Crystal  Symmetry  Case  Theory  Remark  Shortest Te–neighbor distance in the first coordination shell [Å]  Maximum distance from Te to its first-shell neighbors [Å]
AuGeTe4  C2/m  +2.4% biaxial strain in the (010) plane, other dimensions held  DFT-PBEsol  doubtful  2.768  3.411